Calculated properties

At the r²SCAN+rVV10 level, a (111)-oriented BaTiO3/CaTiO3 perovskite superlattice (2 and 2 cation planes in turn, stress-free, space group R3) (remark: not checked against measurements) shows an effective number of nearest neighbors around Ca of 8.4, a maximum displacement d_max of Ca from its ideal site of 0.26 Å, an average Ti–ligand bond length of 1.949 Å, a shortest Ti bond length of 1.870 Å, an effective number of nearest neighbors around Ti of 5.5 and a maximum displacement d_max of Ti from its ideal site of 0.22 Å.